Computed values

Within Boltzmann equation in r²SCAN, La2Be2SiO7 (space group P21) is found to have a fractional contribution of intermode tunnelling to κ_ph at T = 300 K from the phonon Boltzmann equation in r2SCAN of 11.96 %, a ratio of largest to smallest principal lattice thermal conductivity at 300 K from the phonon Boltzmann equation at the r²SCAN level of 1.22, a minimum over directions of the r2SCAN lattice thermal conductivity (LTC) at 300 K of 3.50 W/m-K, a mean ratio of phonon line width to phonon frequency at 300 K (DFT-BTE, r2SCAN) of 2.13 % and a directionally averaged lattice thermal conductivity κ_L at 300 K from the r2SCAN phonon BTE of 3.89 W/m-K.

AsIn4P3 (space group #31) was studied in Boltzmann equation in r²SCAN+rVV10, where its fractional contribution of intermode tunnelling to κ_ph at T = 300 K from the phonon Boltzmann equation in r2SCAN equals 0.30 %, its ratio of largest to smallest principal lattice thermal conductivity at 300 K from the phonon Boltzmann equation at the r²SCAN level equals 1.11, its lattice thermal conductivity along the least conductive direction at 300 K (BTE, r2SCAN) equals 34.71 W/m-K, its mean ratio of phonon line width to phonon frequency at 300 K (DFT-BTE, r2SCAN) equals 0.61 % and its average κ_lat (r2SCAN+vdW, 300 K) equals 36.8 W/m-K.

Within Boltzmann equation in r²SCAN, weberite-type O7TaY3 (space group #20) is found to have a fractional contribution of intermode tunnelling to κ_ph at T = 300 K from the phonon Boltzmann equation in r2SCAN of 26.95 %, a ratio of largest to smallest principal lattice thermal conductivity at 300 K from the phonon Boltzmann equation at the r²SCAN level of 1.49, a lattice thermal conductivity along the least conductive direction at 300 K (BTE, r2SCAN) of 2.12 W/m-K, a mean ratio of phonon line width to phonon frequency at 300 K (DFT-BTE, r2SCAN) of 4.24 % and a directionally averaged lattice thermal conductivity κ_L at 300 K from the r2SCAN phonon BTE of 2.48 W/m-K.

Within Boltzmann equation in r²SCAN, HfNiSi (space group #189) is found to have a fractional contribution of intermode tunnelling to κ_ph at T = 300 K from the phonon Boltzmann equation in r2SCAN of 1.47 % and a mean ratio of phonon line width to phonon frequency at 300 K (DFT-BTE, r2SCAN) of 1.36 %.

Within Boltzmann equation in r²SCAN, O4SnZr (space group #13) is found to have a fractional contribution of intermode tunnelling to κ_ph at T = 300 K from the phonon Boltzmann equation in r2SCAN of 2.93 %, a ratio of largest to smallest principal lattice thermal conductivity at 300 K from the phonon Boltzmann equation at the r²SCAN level of 1.40, a lattice thermal conductivity along the least conductive direction at 300 K (BTE, r2SCAN) of 10.29 W/m-K, a mean ratio of phonon line width to phonon frequency at 300 K (DFT-BTE, r2SCAN) of 1.33 % and an isotropic average of the lattice thermal conductivity at 300 K at the r2SCAN level of 12.8 W/m-K.

Within Boltzmann equation in r²SCAN, AlN is found to have a fractional contribution of intermode tunnelling to κ_ph at T = 300 K from the phonon Boltzmann equation in r2SCAN of 0.00 %, a ratio of largest to smallest principal lattice thermal conductivity at 300 K from the phonon Boltzmann equation at the r²SCAN level of 1.11, a lattice thermal conductivity along the least conductive direction at 300 K (BTE, r2SCAN) of 308.63 W/m-K, a mean ratio of phonon line width to phonon frequency at 300 K (DFT-BTE, r2SCAN) of 0.20 %, a directionally averaged lattice thermal conductivity κ_L at 300 K from the r2SCAN phonon BTE of 330.71 W/m-K and a r²SCAN κ_l,avg at T = 300 K and grain size d = 20 nm of 36.3 W/m-K. In the lab, it shows a thermal conductivity of 285 W/(m K) (hexagonal).

Within Boltzmann equation in r²SCAN, PSY (space group #62) is found to have a fractional contribution of intermode tunnelling to κ_ph at T = 300 K from the phonon Boltzmann equation in r2SCAN of 3.43 %, a ratio of largest to smallest principal lattice thermal conductivity at 300 K from the phonon Boltzmann equation at the r²SCAN level of 2.40, a lattice thermal conductivity along the least conductive direction at 300 K (BTE, r2SCAN) of 3.63 W/m-K, a mean ratio of phonon line width to phonon frequency at 300 K (DFT-BTE, r2SCAN) of 0.93 % and a directionally averaged lattice thermal conductivity κ_L at 300 K from the r2SCAN phonon BTE of 6.47 W/m-K.

B4ErW (space group #55) was studied in Boltzmann equation in r²SCAN, where its fractional contribution of intermode tunnelling to κ_ph at T = 300 K from the phonon Boltzmann equation in r2SCAN equals 1.61 % and its mean ratio of phonon line width to phonon frequency at 300 K (DFT-BTE, r2SCAN) equals 0.35 %.

Within Boltzmann equation in r²SCAN+rVV10, Ag2GeTe4Zn (space group #121) is found to have a fractional contribution of intermode tunnelling to κ_ph at T = 300 K from the phonon Boltzmann equation in r2SCAN of 7.78 % and a mean ratio of phonon line width to phonon frequency at 300 K (DFT-BTE, r2SCAN) of 4.31 %.

Within Boltzmann equation in r²SCAN, Ag2AlBe6GaO10 (space group #164) is found to have a fractional contribution of intermode tunnelling to κ_ph at T = 300 K from the phonon Boltzmann equation in r2SCAN of 0.80 %, a maximum-to-minimum directional phonon thermal conductivity ratio at 300 K from the r²SCAN functional of 3.9, a minimum over directions of the r2SCAN lattice thermal conductivity (LTC) at 300 K of 18.0 W/m-K, a mean relative phonon linewidth at 300 K (r2SCAN) of 0.6 % and a directionally averaged lattice thermal conductivity κ_L at 300 K from the r2SCAN phonon BTE of 52.89 W/m-K.

Ag2CdSSiTe3 (space group #8) was studied in Boltzmann equation in r²SCAN+rVV10, where its fractional contribution of intermode tunnelling to κ_ph at T = 300 K from the phonon Boltzmann equation in r2SCAN equals 18.22 %, its ratio of largest to smallest principal lattice thermal conductivity at 300 K from the phonon Boltzmann equation at the r²SCAN level equals 1.33, its lattice thermal conductivity along the least conductive direction at 300 K (BTE, r2SCAN) equals 0.49 W/m-K, its mean ratio of phonon line width to phonon frequency at 300 K (DFT-BTE, r2SCAN) equals 5.98 % and its directionally averaged lattice thermal conductivity κ_L at 300 K from the r2SCAN phonon BTE equals 0.57 W/m-K.

CsScBr4 (space group P-1) was studied in Boltzmann equation in r²SCAN, where its fractional contribution of intermode tunnelling to κ_ph at T = 300 K from the phonon Boltzmann equation in r2SCAN equals 34.56 %, its ratio of largest to smallest principal lattice thermal conductivity at 300 K from the phonon Boltzmann equation at the r²SCAN level equals 2.69, its lattice thermal conductivity along the least conductive direction at 300 K (BTE, r2SCAN) equals 0.18 W/m-K, its mean ratio of phonon line width to phonon frequency at 300 K (DFT-BTE, r2SCAN) equals 7.03 % and its isotropic average of the lattice thermal conductivity at 300 K at the r2SCAN level equals 0.32 W/m-K.

Within Boltzmann equation in r²SCAN, Lu4O12Zr3 (space group #2) is found to have a fractional contribution of intermode tunnelling to κ_ph at T = 300 K from the phonon Boltzmann equation in r2SCAN of 9.92 %, a ratio of largest to smallest principal lattice thermal conductivity at 300 K from the phonon Boltzmann equation at the r²SCAN level of 1.35, a lattice thermal conductivity along the least conductive direction at 300 K (BTE, r2SCAN) of 4.17 W/m-K, a mean ratio of phonon line width to phonon frequency at 300 K (DFT-BTE, r2SCAN) of 2.44 % and a directionally averaged lattice thermal conductivity κ_L at 300 K from the r2SCAN phonon BTE of 4.92 W/m-K.

BC8PSi8 (space group #156) was studied in Boltzmann equation in r²SCAN+rVV10, where its fractional contribution of intermode tunnelling to κ_ph at T = 300 K from the phonon Boltzmann equation in r2SCAN equals 0.75 % and its mean ratio of phonon line width to phonon frequency at 300 K (DFT-BTE, r2SCAN) equals 0.14 %.

Within Boltzmann equation in r²SCAN, calcium ferrite-type Al2CaO4 is found to have a fractional contribution of intermode tunnelling to κ_ph at T = 300 K from the phonon Boltzmann equation in r2SCAN of 5.42 %, a ratio of largest to smallest principal lattice thermal conductivity at 300 K from the phonon Boltzmann equation at the r²SCAN level of 2.29, a lattice thermal conductivity along the least conductive direction at 300 K (BTE, r2SCAN) of 9.70 W/m-K, a mean ratio of phonon line width to phonon frequency at 300 K (DFT-BTE, r2SCAN) of 1.01 % and a directionally averaged lattice thermal conductivity κ_L at 300 K from the r2SCAN phonon BTE of 14.17 W/m-K.

Within Boltzmann equation in r²SCAN, YGeAsO6 (space group P-31c) is found to have a fractional contribution of intermode tunnelling to κ_ph at T = 300 K from the phonon Boltzmann equation in r2SCAN of 3.15 %, a ratio of largest to smallest principal lattice thermal conductivity at 300 K from the phonon Boltzmann equation at the r²SCAN level of 1.35, a lattice thermal conductivity along the least conductive direction at 300 K (BTE, r2SCAN) of 12.29 W/m-K, a mean ratio of phonon line width to phonon frequency at 300 K (DFT-BTE, r2SCAN) of 0.98 % and an isotropic average of the lattice thermal conductivity at 300 K at the r2SCAN level of 15.2 W/m-K.

Al4GaSb5 (space group #44) was studied in Boltzmann equation in r²SCAN+rVV10, where its fractional contribution of intermode tunnelling to κ_ph at T = 300 K from the phonon Boltzmann equation in r2SCAN equals 0.46 %, its ratio of largest to smallest principal lattice thermal conductivity at 300 K from the phonon Boltzmann equation at the r²SCAN level equals 1.28, its lattice thermal conductivity along the least conductive direction at 300 K (BTE, r2SCAN) equals 32.52 W/m-K, its mean ratio of phonon line width to phonon frequency at 300 K (DFT-BTE, r2SCAN) equals 0.35 %, its directionally averaged lattice thermal conductivity κ_L at 300 K from the r2SCAN phonon BTE equals 36.90 W/m-K and its mean phonon thermal conductivity κ_ph at 300 K and 20 nm grain size calculated using r2SCAN with van der Waals corrections equals 3.9 W/m-K.

S2TeZn3 (space group #9) was studied in Boltzmann equation in r²SCAN, where its fractional contribution of intermode tunnelling to κ_ph at T = 300 K from the phonon Boltzmann equation in r2SCAN equals 1.07 %, its ratio of largest to smallest principal lattice thermal conductivity at 300 K from the phonon Boltzmann equation at the r²SCAN level equals 1.18, its lattice thermal conductivity along the least conductive direction at 300 K (BTE, r2SCAN) equals 12.56 W/m-K, its mean ratio of phonon line width to phonon frequency at 300 K (DFT-BTE, r2SCAN) equals 1.69 % and its directionally averaged lattice thermal conductivity κ_L at 300 K from the r2SCAN phonon BTE equals 13.57 W/m-K.

Within Boltzmann equation in r²SCAN+rVV10, Ga2InSe4 (space group #164) is found to have a fractional contribution of intermode tunnelling to κ_ph at T = 300 K from the phonon Boltzmann equation in r2SCAN of 2.00 %, a ratio of largest to smallest principal lattice thermal conductivity at 300 K from the phonon Boltzmann equation at the r²SCAN level of 11.23, a lattice thermal conductivity along the least conductive direction at 300 K (BTE, r2SCAN) of 0.69 W/m-K, a mean ratio of phonon line width to phonon frequency at 300 K (DFT-BTE, r2SCAN) of 1.70 % and an average κ_lat (r2SCAN+vdW, 300 K) of 5.39 W/m-K.

Within Boltzmann equation in r²SCAN, orthorhombic N2SiZn is found to have a fractional contribution of intermode tunnelling to κ_ph at T = 300 K from the phonon Boltzmann equation in r2SCAN of 0.40 %, a ratio of largest to smallest principal lattice thermal conductivity at 300 K from the phonon Boltzmann equation at the r²SCAN level of 1.19, a lattice thermal conductivity along the least conductive direction at 300 K (BTE, r2SCAN) of 50.67 W/m-K, a mean ratio of phonon line width to phonon frequency at 300 K (DFT-BTE, r2SCAN) of 0.75 % and an isotropic average of the lattice thermal conductivity at 300 K at the r2SCAN level of 54.4 W/m-K.

Within Boltzmann equation in r²SCAN, Li6O6RbSb (space group #166) is found to have a fractional contribution of intermode tunnelling to κ_ph at T = 300 K from the phonon Boltzmann equation in r2SCAN of 5.00 %, a ratio of largest to smallest principal lattice thermal conductivity at 300 K from the phonon Boltzmann equation at the r²SCAN level of 1.07, a lattice thermal conductivity along the least conductive direction at 300 K (BTE, r2SCAN) of 9.08 W/m-K, a mean relative phonon linewidth at 300 K (r2SCAN) of 1.4 % and an isotropic average of the lattice thermal conductivity at 300 K at the r2SCAN level of 9.29 W/m-K.

Within Boltzmann equation in r²SCAN, Li2O5Si2 (space group #60) is found to have a fractional contribution of intermode tunnelling to κ_ph at T = 300 K from the phonon Boltzmann equation in r2SCAN of 8.99 %, a maximum-to-minimum directional phonon thermal conductivity ratio at 300 K from the r²SCAN functional of 1.4, a minimum over directions of the r2SCAN lattice thermal conductivity (LTC) at 300 K of 6.78 W/m-K, a mean relative phonon linewidth at 300 K (r2SCAN) of 1.7 % and a directionally averaged lattice thermal conductivity κ_L at 300 K from the r2SCAN phonon BTE of 7.99 W/m-K.

hexagonal GaO3Y (space group #185) was studied in Boltzmann equation in r²SCAN, where its fractional contribution of intermode tunnelling to κ_ph at T = 300 K from the phonon Boltzmann equation in r2SCAN equals 6.83 %, its ratio of largest to smallest principal lattice thermal conductivity at 300 K from the phonon Boltzmann equation at the r²SCAN level equals 1.54, its lattice thermal conductivity along the least conductive direction at 300 K (BTE, r2SCAN) equals 9.55 W/m-K, its mean ratio of phonon line width to phonon frequency at 300 K (DFT-BTE, r2SCAN) equals 2.78 % and its isotropic average of the lattice thermal conductivity at 300 K at the r2SCAN level equals 11.27 W/m-K.

InNaSb2 (space group #4) was studied in Boltzmann equation in r²SCAN+rVV10 (remark: relaxed again to a c axis 11% longer than its try's), where its fractional contribution of intermode tunnelling to κ_ph at T = 300 K from the phonon Boltzmann equation in r2SCAN equals 17.15 %, its ratio of largest to smallest principal lattice thermal conductivity at 300 K from the phonon Boltzmann equation at the r²SCAN level equals 2.42, its lattice thermal conductivity along the least conductive direction at 300 K (BTE, r2SCAN) equals 0.28 W/m-K, its mean ratio of phonon line width to phonon frequency at 300 K (DFT-BTE, r2SCAN) equals 7.59 % and its directionally averaged lattice thermal conductivity κ_L at 300 K from the r2SCAN phonon BTE equals 0.52 W/m-K.